Simulation summary

Within LDA, Hf2ZrTi3Al6 (C2/m, #12) (remark: doubtful: it includes the strain energy of another functional's geometry) is found to have an alloy formation enthalpy from the P4/mmm parent compounds HfTiAl2 and ZrTiAl2 of 0.184 meV/atom.